Calculated properties

## Rh(CH2CHCH2)3(a) → Rh(CH2CHCH2)2(a) + CH2CHCH2(a) on the rhodium (100) surface
rev-vdW-DF2 results
remark: the path may not begin at the reactant's pose; it probably has a faster way to split; the saddle is mainly another motion than the bond's breaking
Rh-C distance in the transition state (breaking bond): 2.43 Å
magnitude of the transition state's imaginary frequency (rigid slab): 80 cm-1
net Bader charge on the adsorbate in the transition state: -0.46 e
zero-point correction to the forward barrier: -0.08 eV